Simulation summary

Compound	Symmetry	System	Functional	Result
rhombohedral Ga4B3Sb7	R3	-	MACE-MPA-0 (machine-learned potential)	volume per atom 24.3 Å^3/atom
monoclinic Ta2Se3	P21/m	-1.5% biaxial strain in the (001) plane	PET-OMat-S (machine-learned potential)	energy difference ΔE with respect to the unstrained lattice 3.172 meV/atom; average in-plane stress (tensile positive) -1.732 GPa
monoclinic YScTl2Se4	P2/m	-	MS1	ΔHf -1.38 eV atom⁻¹
NbMnRhAl	F-43m	-	LDA	ΔHf -0.49 eV atom⁻¹
Ba2CaNbS6	C2/m	at 2 GPa	r²SCAN	longest center-to-vertex distance in the S coordination polyhedron 2.702 Å; relative volume variation -3.560 %
BaIn4GeSi2	P4/mmm	on the lattice of BaMg4GeSi2	GGA-PBEsol	nearest-neighbor distance averaged over all atoms 2.727 Å; average In-site bond length (4 nearest neighbors) 2.780 Å
monoclinic Ca2Cu2Cr2TeS5	Pm	-	r²SCAN	mean distance between the Ca site and its first-shell neighbors 3.116 Å
Tl2SnF2Cl4	C2/m	+2% biaxial strain in the (001) plane	rev-vdW-DF2	electron effective mass 0.86 m0